Computed values

When the NH3 adsorbate on the Mo(110) slab with a pre-existing adlayer of 2.3 Cp rings/nm² (surface cell area 1.75 nm²) is calculated with optB88-vdW//rev-vdW-DF2 (remark: the same calculation in rev-vdW-DF2 missed its lab check on clean surfaces; the clean surface's cell may differ in width), the shift in adsorption energy vs. the clean surface (positive if weaker) is 0.23 eV.
When atomic O adsorbed on Ru(0001) precovered with 1.3 chd per nm² (1.59 nm² cell, chd: 1,3-cyclohexadiene) is calculated with rev-vdW-DF2 (remark: this method missed its lab check on clean surfaces; the search may have missed a lower arrangement of the layer; the clean surface's cell may differ in width), the shift in adsorption energy vs. the clean surface (positive if weaker) is 0.01 eV.